First-principles data

When a surface Ga atom (bonded to 3 O, and to N of the adsorbate; 0.1 Å below the adsorbate-free surface's top heavy atom) beside intact adsorbed pyridine on clean β-Ga2O3(010) slab (surface coverage 0.73 nm⁻²) is calculated with r2SCAN on r2SCAN+rVV10 geometries (remark: the surface is metastable, as it has a lower form), the ground-state Bader charge of Ga is 1.85 e and the final-state Bader charge of Ga, including the core-hole charge is 2.24 e.
We ran r2SCAN on r2SCAN+rVV10 geometries on a surface Ga atom (bonded to 3 N, and to N of the adsorbate; level with the adsorbate-free surface's top heavy atom) beside intact adsorbed SiH3(NiPr2) on clean (10-10)-oriented GaN surface (surface coverage 1.01 nm⁻²) (remark: at best metastable, as a reacted form is lower) and found that its ground-state Bader charge of Ga is 1.57 e and its final-state Bader charge of Ga, including the core-hole charge is 1.84 e.